Simulation summary

compound  space group  case  theory  remark  a-axis phonon-limited resistivity at 673 K [micro-ohm cm]  b-axis phonon-limited resistivity at 673 K [micro-ohm cm]  electron-phonon resistivity at 673 K along [001] [micro-ohm cm]  orientationally averaged phonon-limited resistivity at 673 K [micro-ohm cm]
Ni₃Sn  Pmmn, orthorhombic  with the a axis shorter than b  PBEsol + Boltzmann transport  the same calculation in r2SCAN missed its lab check  15.7  21.9  17.6  18.0